Computed values

- ordered Hf0.25Ti0.75O2 (#8), (001) face: r²SCAN+rVV10 surface formation energy 0.98 J/m^2
- Ag2BiZn2AlTe2O12 (I41/acd), (101) surface: DFT-r2SCAN (remark: may be polar) surface formation energy 1.04 J/m^2
- Th10Sn3O26 (P2/c), (100) surface: DFT-r2SCAN surface formation energy 1.78 J/m^2
- Sn2Zn3P4Te (#22), (150) face: r²SCAN+rVV10 surface formation energy 0.85 J/m^2
- W3Be2O8 (#186), (0001) face: DFT-r2SCAN surface formation energy 0.77 J/m^2
- Ge3Te2Se (P3m1), (11-20) surface: r²SCAN+rVV10 surface formation energy 0.48 J/m^2
- Ni2RbP2 (#12), (001) face, spin-unpolarized: DFT-r2SCAN surface formation energy 0.40 J/m^2
- SrBa4O4 (#107), (112) face: DFT-r2SCAN surface formation energy 0.26 J/m^2